## Cs<sub>2</sub>Ga<sub>2</sub>Br<sub>3</sub>Cl<sub>3</sub> (P1, triclinic)
GGA-PBEsol results
volume: 36.5 Å³/atom

## Ti-Pt-Li compound Ti<sub>4</sub>PtLi (P4/mmm, tetragonal), -0.8% (110) biaxial strain
GGA-PBEsol results
lowest optical phonon at the zone centre (negative if imaginary): 115.0 cm⁻¹

## VTiSiC<sub>3</sub> (P3m1, trigonal), +1.2% shear, axes [11-20] and [1-100]
GGA-PBEsol results
density of states within about 0.2 eV of the Fermi level: 0.430 states/eV per atom
energy relative to the unstrained cell: 0.512 meV/atom
shear stress: 1.211 GPa

## Au-Zn compound AuZn<sub>5</sub> (P-62m, hexagonal)
GGA-PBEsol results
volume: 14.3 Å³/atom

## In<sub>4</sub>AsPBi<sub>2</sub> (I-4, tetragonal), -0.75% (001) biaxial strain
r²SCAN results
computed band gap: 0.00 eV

## In2Al2N3As (Pmm2)
optB88-vdW results
density of states within about 0.2 eV of the Fermi level: 0.121 states/eV per atom

## HfSi<sub>2</sub>GeO<sub>8</sub> (Cmm2, orthorhombic)
optPBE-vdW results
computed smallest direct gap: 2.482 eV

## WMo2O8 (P-3m1), -1.5% biaxial strain in the (0001) plane
vdW-DF-cx results
volume: 14.8 Å³/atom

## TiHf2S2Se4 (C2)
HSE06 results
computed smallest direct gap: 1.559 eV
hole mass (harmonic mean over directions): 0.272 m_e

## ZrTiTe<sub>6</sub> (zirconium titanium telluride) (Pm, monoclinic)
r2SCAN+D3(BJ) results
volume: 28.3 Å³/atom

## In<sub>3</sub>Ga<sub>2</sub>P<sub>3</sub>As<sub>2</sub> (R3m, rhombohedral)
r²SCAN results
energy of formation: -0.38 eV/atom

## W-Al compound W<sub>4</sub>Al<sub>3</sub> (I4/mmm, tetragonal)
PET-OMat-S (machine-learned potential) results
lowest optical phonon at the zone centre (negative if imaginary): 82.04 cm⁻¹

## CrB<sub>3</sub> (chromium boride) (R-3m, rhombohedral)
SG4 results
volume: 7.7 Å³/atom

## Cr3Si-type Mo<sub>3</sub>Al
LDA+SOC results
density of states within about 0.2 eV of the Fermi level: 0.447 states/eV per atom

## Zr-Sc-Ru-Pd compound Zr<sub>3</sub>Sc<sub>3</sub>Ru<sub>2</sub>Pd<sub>4</sub> (I4/mmm, tetragonal), (110) biaxial strain, ε<sub>∥</sub> = +1.6%, ε<sub>⊥</sub> = 0
SevenNet-l3i5 (machine-learned potential) results
remark: without LO-TO splitting
top optical phonon: 217 cm-1

## GaBP<sub>2</sub> (P-4m2, tetragonal)
GW (G0W0 from r2SCAN) results
computed smallest direct gap: 1.616 eV

## Fr2TlInCl6 (Fm-3m)
r2SCAN+SOC results
mean electron mass: 0.40 m_e

## MgCdTeS (Pm, monoclinic), +5.4% shear, axes [001] and [010]
r²SCAN results
lowest optical phonon at the zone centre (negative if imaginary): 26.05 cm⁻¹

## wurtzite MgSe (P63mc), -2.4% biaxial strain in the (10-10) plane
r²SCAN results
energy relative to the unstrained cell: 6.915 meV/atom
mean in-plane stress, positive in tension: -1.736 GPa

## Ru-Pt compound RuPt<sub>3</sub> (Pm-3m, cubic)
HISS+SOC results
volume: 14.5 Å³/atom

## Mg2CdZn2S5 (I-4m2), +3% biaxial strain in the (001) plane
GGA-PBEsol results
volume: 21.9 Å³/atom

## silver antimony telluride (Pnma, orthorhombic)
GGA-PBEsol results
energy of formation: -0.03 eV/atom
experimental value: AgSbTe2 (Fm-3m): formation enthalpy -44.5 kJ/mol, or -0.115 eV/atom (298 K, EMF)

## TlMnF6 (R-3), on the lattice of TlCoF6
rMS-RPBEl results
remark: doubtful: the result may owe much to the strain of another method's geometry
net moment: 0.25 μB/atom

## Ag<sub>2</sub>CdGeS<sub>4</sub> (I-4, tetragonal), +1.5% (001) biaxial strain
HSE06 results
volume: 23.5 Å³/atom

## BeHg<sub>3</sub>S<sub>2</sub>Se<sub>2</sub> (Fmm2, orthorhombic), -2% (001) biaxial strain
HSE06 results
computed band gap: 1.01 eV

## Mo<sub>6</sub>Sn<sub>2</sub>O (molybdenum tin oxide) (P-3m1, trigonal)
GGA-PBEsol results
lowest optical phonon at the zone centre (negative if imaginary): 82.95 cm⁻¹

## CaCd<sub>2</sub>Zn<sub>2</sub>Te<sub>5</sub> (calcium cadmium zinc telluride) (R3m, rhombohedral)
MN15-L results
computed band gap: 1.13 eV

## strontium disulfide (C2/c, monoclinic)
GGA-PBEsol results
lowest optical phonon at the zone centre (negative if imaginary): 92.65 cm⁻¹
mean lattice thermal conductivity at 300 K: 3.319 W/(m K)
mean lattice thermal conductivity at 300 K with a single isotope of each element: 3.330 W/(m K)

## LaFBr<sub>2</sub> (P6<sub>3</sub>/mmc, hexagonal), under uniaxial strain of -1.5% in the [11-20] direction
HSE06+D3 results
volume: 27.3 Å³/atom

## WNb<sub>3</sub>SSe<sub>7</sub> (P3m1, trigonal)
rVV10 results
density of states within about 0.4 eV of the Fermi level: 0.609 states/eV per atom
shear modulus (Hill average): 20.20 GPa
Young's modulus (Hill average): 53.01 GPa
elastic constant C11: 142.4 GPa
elastic constant C12: 45.34 GPa
elastic constant C13: 13.39 GPa

## Au-Zn compound Au<sub>3</sub>Zn (Pm-3m, cubic)
GGA-PBEsol results
remark: doubtful
mean Fermi velocity: 10.20 10⁵ m/s

## Sr-Mg-Zn-Ga compound SrMg<sub>2</sub>ZnGa (I4mm, tetragonal)
r²SCAN results
energy of formation: -0.28 eV/atom